Computed values

orthorhombic ZnMg$_{2}$O$_{3}$ (#65); DFT-HSE06; computed minimum vertical band gap: 5.144 eV
monoclinic Al$_{4}$Ga$_{2}$P$_{3}$Sb$_{3}$ (#6), neutral phosphorus self-interstitial ($\mathrm{P_{i}}$), 48-atom cell, from the pure elements; DFT-r2SCAN; defect formation enthalpy ΔH$_{f}$: 2.39 eV
Pd6Ag5Bi (Cmmm), (010) surface, 6.2 Å film; optB88-vdW (remark: doubtful: it includes the strain energy of another functional's geometry); surface energy per unit area: 1.32 J m-2
tetragonal NdMg$_{2}$Si$_{2}$ (#123); PBEsol+U+SOC; net magnetization: 0.63 μB per atom
Mo3S3Se2Te (P1), neutral O interstitial, 36-atom cell; HSE06+D3(BJ); computed maximum gap around the Fermi energy: 1.340 eV; computed ε(lowest unoccupied) − ε(highest occupied): 1.340 eV
tetragonal Co$_{4}$HfGe$_{6}$ (#121), germanium-site antimony ($\mathrm{Sb_{Ge}}$) (site 1 of 2), 1 in 18; DFT-PBEsol; electronic density of states near the Fermi level (within about 0.4 eV): 0.552 states/eV per atom
rhombohedral Ag$_{3}$Ca$_{4}$Ge (#166), germanium-site bismuth ($\mathrm{Bi_{Ge}}$), 1 in 4; DFT-r2SCAN; length of lattice vector a: 5.176 Å; c: 25.89 Å; average distance from the dopant site to its 8 nearest neighbors: 3.261 Å; ΔV$_{atom}$/V$_{atom}$: 1.943 %
monoclinic FeRu$_{2}$HfC (#10), hafnium-site niobium ($\mathrm{Nb_{Hf}}$), 1 in 6; MVS; electronic density of states near the Fermi level (within about 0.4 eV): 0.485 states/eV per atom